Crystal  Method  Remark  Static dielectric constant
a-Ge$_{36}$As$_{29}$Te$_{35}$  r²SCAN  a learned potential made the glass  23.6
amorphous Hf69Y31 oxide  r²SCAN  a learned potential made the glass  19.8
a-Si$_{0.83}$Sr$_{0.17}$O$_{0.452}$N$_{0.918}$  r²SCAN  a learned potential made the glass  8.62
amorphous 37B$_{2}$O$_{3}$·63SiO$_{2}$  r²SCAN  a learned potential made the glass  3.42
a-Si$_{0.85}$Ba$_{0.15}$O$_{0.705}$N$_{0.763}$  r²SCAN  a learned potential made the glass  7.79
amorphous 66.3HfO$_{2}$·10.5Al$_{2}$O$_{3}$·17.7ZrO$_{2}$·5.5TiO$_{2}$  r²SCAN  a learned potential made the glass  18.1
amorphous Hf86Si8Al6 oxide  r²SCAN  a learned potential made the glass  16.7
a-Si$_{49}$C$_{40}$N$_{11}$ (2.800 g/cm3)  r²SCAN  a learned potential made the glass  11.5
a-Ge$_{42}$Se$_{18}$S$_{40}$  r²SCAN  a learned potential made the glass  13.6
amorphous 67ZrO$_{2}$·25HfO$_{2}$·8SiO$_{2}$  r²SCAN  a learned potential made the glass  20.2
a-Si$_{0.73}$Al$_{0.27}$O$_{1.356}$N$_{0.339}$  r²SCAN  a learned potential made the glass  5.61
amorphous 71.2ZrO$_{2}$·22.7Al$_{2}$O$_{3}$·6.1TiO$_{2}$  r²SCAN  a learned potential made the glass  18.7